First-principles data

Calculations on a sheet of Al4TeSe2S with DFT (r2SCAN) yield a theoretical electronic band gap of 1.9 eV. With HSEsol, we obtain for monoclinic NiP2 in C2/c (+0.8% biaxial strain in the (100) plane) (remark: doubtful: the k-points may have missed a band edge, or a crossing of bands) a theoretical electronic band gap of 1.1 eV. Measurements on unstrained NiP2 (monoclinic, C2/c) find a band gap of 0.5 eV (polycrystal, thermal gap, extrapolated to 0 K, resistivity versus temperature).